Al2PAs in No. 115 / DFT-LDA / hole effective mass mh* harmonically averaged over directions 0.291 m₀
TiO2 in No. 137, on the lattice of HfO2 / DFT-LDA / hole effective mass mh* harmonically averaged over directions 1.304 m₀ [experiment: unstrained TiO2 (anatase, I41/amd): hole mass 0.8 m_e (298 K)]
ferroelectric LiNbO3 in R3c, +0.75% biaxial strain in the (0001) plane / SCAN / hole effective mass mh* harmonically averaged over directions 2.034 m₀
ZrTiO4 in P-4m2, at 5 GPa / GGA-PBE (remark: doubtful) / hole effective mass mh* harmonically averaged over directions 1.161 m₀
Y4Sc2InGaN8 in No. 8 / GGA-PBEsol / hole effective mass mh* harmonically averaged over directions 0.559 m₀
GeSi5N8 in No. 6, +1.5% biaxial strain in the (001) plane, other dimensions held / GGA-PBE / hole effective mass mh* harmonically averaged over directions 1.097 m₀ / energy relative to the unstrained structure 7.857 meV atom⁻¹ / average in-plane normal stress (+ tensile, − compressive) 7.509 GPa
Ba2ZrTiO6 in P4/mmm / r²SCAN (remark: doubtful) / hole effective mass mh* harmonically averaged over directions 1.360 m₀
NaBa2LaTi4O12 in No. 123 / vdW-DF-C09 (remark: doubtful) / hole effective mass mh* harmonically averaged over directions 2.187 m₀
Cu3VSe2S2 in No. 35, -2.4% biaxial strain in the (010) plane / r²SCAN / hole effective mass mh* harmonically averaged over directions 0.604 m₀ / energy relative to the unstrained structure 7.062 meV atom⁻¹ / average in-plane normal stress (+ tensile, − compressive) -2.263 GPa
Al5InN6 in No. 157 / optB88-vdW (remark: doubtful) / hole effective mass mh* harmonically averaged over directions 0.709 m₀
CdZnGa4O8 in No. 216, -3.6% biaxial strain in the (110) plane / DFT-LDA (remark: doubtful) / hole effective mass mh* harmonically averaged over directions 1.761 m₀
Y2HfTiO7 in No. 8 / GGA-PBEsol / hole effective mass mh* harmonically averaged over directions 1.526 m₀
Sr3VMnO8 in No. 160, +3% biaxial strain in the (0001) plane / GGA-PBEsol (remark: doubtful) / hole effective mass mh* harmonically averaged over directions 3.709 m₀
Hf2S3Se, nanosheet / GGA-PBE / hole effective mass mh* harmonically averaged over directions 0.226 m₀
TiSiSe4 in No. 3 / LDA+U (remark: doubtful: it relaxed to a cell whose proportions differ from the given one's by over 8%) / hole effective mass mh* harmonically averaged over directions 0.818 m₀
Ge2SnN4 in No. 160 / GGA-PBE (remark: doubtful) / hole effective mass mh* harmonically averaged over directions 0.884 m₀